Calculated properties

amorphous P2O5-doped SiO2 (4.2 mol% P2O5)
functional: r²SCAN+rVV10
remark: a learned potential made the glass
mean Born effective charge of oxygen: -1.56 e
mean Born effective charge of phosphorus: 3.15 e
mean Born effective charge of silicon: 3.21 e

amorphous Zr31Ti28Al26Hf15 oxide
functional: r²SCAN+rVV10
remark: a learned potential made the glass
mean Born effective charge of aluminum: 3.13 e
mean Born effective charge of hafnium: 5.12 e
mean Born effective charge of oxygen: -2.41 e
mean Born effective charge of titanium: 4.87 e
mean Born effective charge of zirconium: 5.12 e